{"formula": "B1 lead monoselenide", "case": "(001) face, slab thickness = 15.5 Å", "xc": "GGA-PBE", "ionization potential [eV]": 4.51}
{"formula": "Sb₂SnTe₄", "sg": "R3̄m, #166", "case": "2D form, 2-layer slab", "xc": "LDA", "ionization potential [eV]": 4.80}
{"formula": "NbReS₄", "case": "2D form", "xc": "SCAN", "ionization potential [eV]": 5.99}
{"formula": "BiSb3Se2Te4", "sg": "Pm", "case": "sheet, 2 layers", "xc": "rev-vdW-DF2", "remark": "doubtful", "ionization potential [eV]": 3.68}
{"formula": "ilmenite magnesium metastannate", "case": "(112̄0) face, slab thickness = 10.6 Å", "xc": "LDA", "ionization potential [eV]": 7.10}
{"formula": "B2NP", "sg": "P3m1", "case": "(11-20) surface, 7.2 Å film", "xc": "HSE06@PBE", "ionization potential [eV]": 5.23}
{"formula": "AsGaInP", "sg": "R3m, #160", "case": "(112̄0) face, slab thickness = 4.0 Å", "xc": "LDA", "ionization potential [eV]": 5.53}
{"formula": "InSbSe₃", "case": "2D form", "xc": "HSE", "remark": "doubtful", "ionization potential [eV]": 5.64}
{"formula": "rutile tin(IV) oxide", "case": "(001) face, slab thickness = 6.4 Å", "xc": "r²SCAN", "ionization potential [eV]": 7.24, "measured": "SnO2 (P42/mnm): ionisation energy = 8.6 eV"}
{"formula": "α-quartz GeO2", "sg": "P3121", "case": "(0001) surface, 7.7 Å film", "xc": "PBE+D3(BJ)", "ionization potential [eV]": 8.22}
{"formula": "InN₂Sc", "sg": "P3m1, #156", "case": "(112̄0) face, slab thickness = 3.5 Å", "xc": "PW91", "ionization potential [eV]": 4.53}
{"formula": "Ag₂BaSe₄Sn", "sg": "I222, #23", "case": "(001) face, slab thickness = 8.6 Å", "xc": "GGA-PBEsol", "ionization potential [eV]": 5.20}
{"formula": "rock-salt lithium iodide", "case": "(110) face, slab thickness = 6.3 Å", "xc": "LDA", "ionization potential [eV]": 5.66, "measured": "LiI (Fm-3m): ionisation energy = 7.3 eV (photoemission threshold)"}
{"formula": "Cd₂IP", "sg": "P3m1, #156", "case": "(112̄0) face, slab thickness = 6.5 Å", "xc": "HSE06@PBE", "ionization potential [eV]": 5.83}
{"formula": "1T-hafnium(IV) selenide", "case": "2D form, 1-layer", "xc": "LDA", "ionization potential [eV]": 5.79}
{"formula": "CNH₆F", "sg": "R3m, #160", "case": "2D form, 3-layer slab", "xc": "r²SCAN+D3(BJ)", "remark": "doubtful", "ionization potential [eV]": 8.17}
{"formula": "AlTaO4", "sg": "I41md", "case": "(110) surface, 4.6 Å film", "xc": "r²SCAN", "ionization potential [eV]": 8.33}
{"formula": "F₂H₄N₂Sn", "sg": "C2/m, #12", "case": "2D form, 2-layer slab", "xc": "r²SCAN", "ionization potential [eV]": 6.24}
{"formula": "sodium sulfhydrate", "sg": "P2₁/m, #11", "case": "(010) face, slab thickness = 9.0 Å", "xc": "HSE", "ionization potential [eV]": 6.14}
{"formula": "tetragonal barium tungsten oxide", "case": "(001) face, slab thickness = 6.5 Å", "xc": "GGA-PBE", "ionization potential [eV]": 6.86}
{"formula": "Bi3SbTe6", "sg": "Cm", "case": "sheet, 1 layer", "xc": "HSE03", "ionization potential [eV]": 5.51}
{"formula": "GaN₂Sc", "sg": "R3̄m, #166", "case": "(101̄0) face, slab thickness = 3.6 Å", "xc": "r²SCAN", "ionization potential [eV]": 4.36}
{"formula": "InS₃Sc", "sg": "Cm, #8", "case": "(010) face, slab thickness = 5.7 Å", "xc": "LDA", "ionization potential [eV]": 6.06}
{"formula": "Al₄AsP₂Sb", "sg": "Cm, #8", "case": "(010) face, slab thickness = 10.1 Å", "xc": "GGA-PBE", "ionization potential [eV]": 5.22}